Formula; Symmetry; Case; Method; Remark; Result
RuPt; #123; shear strain of +5.4% between the [100] and [001] directions; LDA; without LO-TO splitting; highest optical phonon frequency at Γ 233 cm^-1
W₂InGaO₈; #44; -; WC; -; theoretical VBM–CBM gap 0.00 eV
Mg₂Si₂PSb₂As; #5; -; r²SCAN; -; "hole conductivity effective mass (directional harmonic mean) 0.241 m0; max. Γ phonon freq. (computed cell) 425.6 cm^-1; energy of mixing ΔE_mix (reference states: Mg₂Si₂PAs₃ and Mg₂Si₂PSb₃, both in space group C2) 24.41 meV per atom"
Rh₃ZnGa₂; #123; -; LDA; doubtful: it includes the strain energy of another functional's geometry; heat of formation -0.66 eV per atom
GeP₂; #205; -; r²SCAN; -; room-temperature resistivity 15.6 micro-ohm cm
Rb₂ZnH₄; #139; -; rSCAN; -; theoretical minimum direct band gap 2.565 eV
ZrAl₂Si; #139; -; GGA-PBEsol; -; "length of lattice vector a 3.825 Å; lattice constant c 8.990 Å; density 4.375 g cm⁻³; mean nearest-neighbour distance 2.705 Å"
Rb₂Li₂ZnCdSe₄; #21; -; GGA-PBEsol; without LO-TO splitting; highest optical phonon frequency at Γ 369 cm^-1